Computed values

compound & system & functional & remark & Arrhenius activation energy for reaction from the adsorbed state (250 °C) [eV] & base-10 logarithm of the unimolecular rate constant from the adsorbed state in s⁻¹ at 250 °C & base-10 logarithm of the reactive sticking coefficient, 250 °C \\
\hline
methylated amorphous SiO2 with 2.8 Si-CH3/nm² and 1.4 OH/nm² (model of SiOCH) & reaction Ru(chd)(CO)3 → Ru(chd)(CO)2* + CO (Ru(chd)(CO)3 = tricarbonyl(1,3-cyclohexadiene)ruthenium) at a full inhibitor layer of (dimethylamino)trimethylsilane (bound by SiMe3(NMe2) + H* → SiC3H9* + C2H7N; 0.7 per nm²), 1.45 nm² periodic slab, gas held at 10 Pa & transition-state theory on ωB97M-V//r²SCAN+rVV10 & not checked against measurements; one patch of a glass that a learned potential made; the slab may have a lower form; with estimated vibrations & 1.45 & -1.2 & -13.7 \\